Computed values

Crystal & System & Functional & Result \\
\hline
reactant complex of the gas-phase oxygen transfer Cu(hfac) + N2O → CuO(hfac) + N2 & singlet; hfac: hexafluoroacetylacetonate & ωB97X-D3(BJ) & distance between the N and O atoms whose bond is broken in the reaction 1.17 angstrom; N-O Mayer bond order (bond broken by the reaction) 1.87; r_Cu–O (bond formed during the reaction) 4.19 angstrom; Mayer bond order of the Cu–O bond formed in the reaction 0.02 \\
reactant complex of the gas-phase oxygen transfer Mo(EtCp)2 + N2O → MoO(EtCp)2 + N2 & triplet electronic state & ωB97X-D3(BJ) & distance between the N and O atoms whose bond is broken in the reaction 1.18 angstrom; N-O Mayer bond order (bond broken by the reaction) 1.70; r_Mo–O (bond formed during the reaction) 4.27 angstrom; Mayer bond order of the Mo–O bond formed in the reaction 0.00 \\